DFT results

| Crystal | Symmetry | Functional | Spectral width of the indefinite-permittivity range [eV] | Absorptive part ε2 of the interband dielectric function averaged from 800 to 2500 nm |
|---|---|---|---|---|
| InLaRh2 | P63/mmc, no. 194 | r²SCAN | 0.00 | 39 |
| CaPtSr | Pnma, no. 62 | r²SCAN | 0.00 | 32 |
| Sr3Mg9Ag2 | Immm | r²SCAN | 0.00 | 42 |
| Al3Ga5 | C2/m, no. 12 | r²SCAN | 0.00 | 84 |
| Th3CmO8 | R-3m | r²SCAN | 0.20 | 0.60 |
| Sr3PtGa3Ge2 | P-62m | r²SCAN | 0.00 | 23 |
| Nb5Ru2Ta | I4/mmm, no. 139 | r²SCAN | 0.00 | 57 |
| Ag5In | Amm2, no. 38 | r²SCAN | 0.00 | 43 |
| La5ScIn6 | Immm | r²SCAN | 0.00 | 40 |
| Cu2Pd3Si | Cmmm, no. 65 | r²SCAN | 0.00 | 25 |
| CuGePd6Sr2 | C2/m, no. 12 | r²SCAN | 0.00 | 20 |
| Au2RhZr | I-4m2, no. 119 | r²SCAN | 0.04 | 9.8 |
| CuPtS2 | Pmna, no. 53 | r²SCAN | 0.00 | 3.8 |
| InIrY2 | P4/mmm, no. 123 | r²SCAN | 0.00 | 27 |
| CaGa2Rh2 | P4/nmm, no. 129 | r²SCAN | 0.00 | 45 |
| Hf5RuRh4 | P4/mmm | r²SCAN | 0.00 | 21 |
| MgNi4P2 | P42/mnm, no. 136 | r²SCAN | 0.00 | 52 |
| AuPdY | I4mm, no. 107 | r²SCAN | 0.00 | 24 |
| HfZn6Zr | P-6m2, no. 187 | r²SCAN | 0.00 | 31 |
| Mo14NbSc | Cmmm, no. 65 | r²SCAN | 0.00 | 46 |
| Al3Cu12Ge | P4/mmm, no. 123 | r²SCAN | 0.00 | 18 |
| AuLa4Rh2 | I-42d, no. 122 | r²SCAN | 0.00 | 41 |
| Sr5Pt2Ag | I4/mcm | r²SCAN | 0.00 | 28 |
| Ag6BaSn4 | P-6m2, no. 187 | r²SCAN | 0.00 | 52 |